## hexagonal zirconium diboride (P6/mmm), AlB2-type structure, in shear on (0001) along [1-100], other stresses relaxed
DFT-r2SCAN results
remark: past the first instability in r2SCAN
strain along the plane normal under 24.5% shear: 7.4 %
strain along the plane normal under 28% shear: 9.3 %
strain along the plane normal under 31.5% shear: 11.5 %

## OH-terminated amorphous SiO2 (4.1 OH nm⁻²), tetrakis(dimethylamido)hafnium adsorbed on a full inhibitor layer of butyltrihydroxysilane (bound by Si(nBu)(OH)3 + H* → SiC4H11O2* + H2O; 2.8 per nm²), less one molecule per cell,, 1.45 nm² cell
transition-state theory on rev-vdW-DF2//r²SCAN+rVV10 results
remark: not checked against measurements; a better pose may have been missed; one patch of a glass that a learned potential made; the slab has a lower form; with estimated vibrations
decadic logarithm of the molecular desorption rate constant in s⁻¹ at 150 °C: 12.6

## one Nb atom on free-standing monolayer 1H-TaS2 with two S vacancies, one in each face and as close as they can be
r²SCAN+rVV10 on rev-vdW-DF2 geometries results
remark: not checked against measurements; noisy, as this method makes the sheet falsely magnetic
permeation barrier across the sheet, referenced to the landing site: 2.73 eV

## the gas-phase dissociation WOF2 → WF2 + O
B2GP-PLYP-D3(BJ)//ωB97X-D3(BJ) results
remark: not checked against measurements; a ground state's spin is unsure
bond dissociation energy at 0 K: 7.62 eV

## pair of neutral P and S atoms in vacuum, lowest electronic state found, relative to the separate atoms
scalar-relativistic r²SCAN results
remark: not checked against measurements
interatomic potential at 0.9 Å: 100.6 eV
interatomic potential at 1 Å: 66.70 eV
interatomic potential at 1.1 Å: 42.06 eV
interatomic potential at 1.2 Å: 24.64 eV
interatomic potential at 1.3 Å: 12.92 eV
interatomic potential at 1.4 Å: 5.354 eV

## Ru(0001) surface with a 1/4 ML p(2×2) oxygen adlayer in hcp hollow sites, Cl atom (bonded to Mo, and to Ru of the surface) of intact adsorbed MoOCl4, coverage 0.99 per nm²
r²SCAN ΔSCF on r²SCAN+rVV10 geometries results
remark: its lab check passed, but had no case like this; at best metastable, as a reacted form is lower
Cl 2p3/2 core-electron binding energy (CEBE) from E_F on a scale anchored to one measured line: 197.89 eV

## the gas-phase protolysis NbBr5 + N2H4 → Nb(NH2NH)Br4 + HBr
transition-state theory with Eckart tunneling on ωB97M-V//ωB97X-D3(BJ) results
remark: this method missed its lab check on rates; overstated, as the saddle lies below the reactants
log10 per-collision reaction probability (HPL, 100 °C): -1.5
log10 per-collision reaction probability (HPL, 200 °C): -2.5
log10 per-collision reaction probability (HPL, 300 °C): -3.2
log10 per-collision reaction probability (HPL, 400 °C): -3.7

## intermediate in the aqueous oxidation of the Ge-Ge bond of GeH2F-GeH3 (a cluster model of germanium) by H2O2, 3 further explicit waters, etchant at 1 mol/L, multistep oxidation; at this point: adduct
B3LYP-D4/C-PCM results
internuclear distance of the scissile Ge–Ge bond to the leaving group: 2.441 Å
interatomic distance between Ge and O in the new bond: 2.023 Å
angle θ between the newly formed bond and the bond to the leaving group (LG): 89 deg